DFT results

Q: What does PBE+D3(BJ) give for silicon(IV) oxide(010) [Cc, monoclinic] (13.2 Å thick layer)?
A: The ionization energy is 6.6 eV.
In experiments on SiO2 (amorphous), the ionisation energy is 9.4 eV.

Q: What does SevenNet-0 (machine-learned potential) give for Ni4Fe3(001) [C2/m, monoclinic] (17.4 Å thick layer)?
A: The surface energy is 1.5 J/m2.

Q: What does r2SCAN give for SnTiO4(100) [I-4m2, tetragonal] (7.6 Å thick layer)?
A: The ionization energy is 7.4 eV.

Q: What does HSEsol give for CrCS(100) [Pmn21, orthorhombic] (5.8 Å thick layer) (remark: doubtful: the cells may differ in a second way, such as a distortion that only some of them made, so their differences needn't come from the stated change)?
A: The largest spin moment on one atom is 2.155 μB.

Task: estimate the optB88-vdW result for a two-dimensional structure of WSSe [P-3m1, trigonal] (2-layer stack).
Answer: mean electron mass 0.61 m_e

Task: estimate the PBE result for a neutral vacant Nb site (Va_Nb) in NbTi2HfN4 [P3m1, trigonal] (32-atom supercell, elemental reference states).
Answer: defect formation energy 3.2 eV

Task: estimate the PBE result for an In dopant on an Al site (In_Al) (next to 6 Al, 2 Cu and 4 W) in Al5CuW2 [P4/mmm, tetragonal] (1 out of 20).
Answer: density of states within about 0.4 eV of the Fermi level 0.165 states/eV per atom

Q: What does optB88-vdW give for Pb substituting for Ga (next to 3 P and 1 Sb) in In2Ga2PSb3 [R3m] (12.5% Pb)?
A: The density of states within about 0.4 eV of the Fermi level is 0.157 states/eV per atom.

Q: What does TPSS give for ordered Zn0.2Cd0.8Se [Cm, monoclinic]?
A: The volume is 28 Å³/atom.

Q: What does PBEsol give for a two-dimensional structure of ordered Hf0.5Zr0.5SnSe4?
A: The density of states within about 0.4 eV of the Fermi level is 0.221 states/eV per atom and the energy of mixing from HfSnSe4 and ZrSnSe4 as such sheets is 0.060 meV/atom.

Q: What does WC give for alpha-strontium disilicide(001) (4.9 Å thick layer)?
A: The surface energy is 1.0 J/m2.

Q: What does rev-vdW-DF2 give for HfSnSe3Te [P3m1]?
A: The density of states within about 0.4 eV of the Fermi level is 0.152 states/eV per atom.